hybrid DFT (HSE06) predicts that calcium indium oxide (Ca2In2O5) (space group Ima2) has a calculated least direct gap of 2.38 eV. hybrid DFT (HSE06) predicts that RbSH (space group I4/m) has a calculated least direct gap of 4.61 eV and a calculated band gap with spin-orbit coupling of 4.61 eV. hybrid DFT (HSE06) gives Y6UO12 (space group R-3) a calculated least direct gap of 3.78 eV. hybrid DFT (HSE06) gives Ca2GaGeN (space group P21/m) a calculated least direct gap of 1.29 eV and a calculated band gap with spin-orbit coupling of 0.41 eV. hybrid DFT (HSE06) gives HgCsHF6 (space group Cm) a calculated least direct gap of 2.06 eV. DFT (r2SCAN) predicts that sodium lanthanum titanium oxide (NaLaTi2O6) (space group R3) has a calculated least direct gap of 2.78 eV. hybrid DFT (HSE06) gives Y2CaS2F4 (space group I4/mmm) a calculated least direct gap of 2.70 eV. DFT (r2SCAN) gives Li3ZnCO7P (space group P2_1) a calculated least direct gap of 5.64 eV. hybrid DFT (HSE06) predicts that strontium aluminum oxide (Sr3Al2O6) (space group R3c) has a calculated least direct gap of 5.15 eV and a calculated band gap with spin-orbit coupling of 5.15 eV. Experimentally, Sr3Al2O6 (Pa-3) has a band gap of 6.3 eV. hybrid DFT (HSE06) predicts that tin hydride (SnH4) (space group C2/c) has a calculated least direct gap of 6.44 eV and a calculated band gap with spin-orbit coupling of 6.01 eV. HSE06+D3 predicts that Cs2TeO4 (space group Pnma) has a calculated least direct gap of 5.07 eV, a calculated band gap with spin-orbit coupling of 5.08 eV, a density of 4.71 g/cm³ and an energy above competing phases of -94 meV/atom. hybrid DFT (HSE06) gives In2Ba4Te2Se5 (space group P4/mbm) a calculated least direct gap of 2.71 eV.